Computed values

compound  case  theory  remark  EB(Zn 2p3/2) (adsorbate-free surface E_vac = 0, calibrated to one experimental line) [eV]
hydroxylated (0001) slab of wurtzite ZnO (bridging OH: 5.6 nm⁻²)  surface Zn atom (bonded to 3 O, and to O of the adsorbate; 1.2 Å below the adsorbate-free surface's top heavy atom) beside reacted iPrOH (split into C3H7O (on Zn) and H (on O)), adsorption density 0.92 nm⁻²  HSE06 ΔSCF on r2SCAN+rVV10 geometries  the slab has an unscreened polarization field; the slab's own field lowers the top's lines by roughly 0.2 eV against the substrate's; its calibration, in a metal, may not carry over; other products may be lower  1024.24